monoclinic YAgGa (No. 12)
functional: r2SCAN
incompressibility: 83 GPa

A15 Mo3Ge
functional: r2SCAN
minimum over directions of the phonon-limited resistivity ρ at 300 K (r2SCAN, with SOC correction if any): 15.12 uOhm cm